adsorbate-free Si(100) with buckled Si-Si dimers in a p(2×2) arrangement, Si atom (in C3H9OSi; bonded to O and 3 C) of reacted SiMe3(OMe) (split into C3H9OSi (on Si) and CH3 (on Si)), areal coverage of 0.85 per square nanometer
functional: r2SCAN ΔSCF on r2SCAN+rVV10 geometries
remark: its lab check passed, but had no case like this; other products may be lower
BE(Si 2p3/2) relative to E_vac of the surface prior to adsorption (single-line experimental calibration): 105.97 eV
binding energy offset of the silicon 2p3/2 photoemission peak from the substrate's own peak: 1.72 eV
Si 2p3/2 BE shift from the substrate line (initial-state part only): -0.07 eV
Si 2p3/2 final-state shift vs. the substrate line: 1.79 eV

SiO2 (amorphous, Si-CH3 coverage 4.1 nm⁻²), surface Si atom (bonded to 2 O and C, and to Cl of the adsorbate; 1.9 Å below the adsorbate-free surface's top heavy atom) beside reacted HfCl4 (split into Cl3Hf (on O) and Cl (on Si)), areal coverage of 0.69 per square nanometer
functional: r2SCAN ΔSCF on r2SCAN+rVV10 geometries
remark: its lab check passed, but had no case like this; one small patch, and a learned potential made the glass; other products may be lower
BE(Si 2p3/2) relative to E_vac of the surface prior to adsorption (single-line experimental calibration): 107.60 eV
binding energy offset of the silicon 2p3/2 photoemission peak from the substrate's own peak: -0.49 eV
Si 2p3/2 BE shift from the substrate line (initial-state part only): -0.22 eV
Si 2p3/2 final-state shift vs. the substrate line: -0.27 eV

clean (010) face of orthorhombic NiSi (Pnma, shortest axis b), surface Si atom (bonded to 4 Ni and Si, and to C of the adsorbate; 0.2 Å above the adsorbate-free surface's top heavy atom) beside reacted AlMeCl2 (split into AlCl2 (on Ni and Si) and CH3 (on Si)), areal coverage of 0.89 per square nanometer
functional: PBEsol ΔSCF on r2SCAN+rVV10 geometries
remark: its lab check passed, but had no case like this; the thin slab distorts; the surface is metastable, as it has a lower form; other products may be lower
Si 2p3/2 core-level binding energy relative to E_F (calibrated against one experimental peak): 99.37 eV
binding energy offset of the silicon 2p3/2 photoemission peak from the substrate's own peak: -0.40 eV